First-principles data

Formula	Symmetry	Theory	Result
Sc3TlO	Pm-3m	DFT (r2SCAN)	Hill-averaged Poisson ratio 0.240; polycrystalline longitudinal elastic wave velocity v_l 5.423 km/s; v_t (polycrystal) 3.171 km/s; Debye temperature from elastic constants 402.9 K
MgCd2SSe2	Imm2	HISS+SOC	computed smallest valence-to-conduction band gap at the same k-point 2.516 eV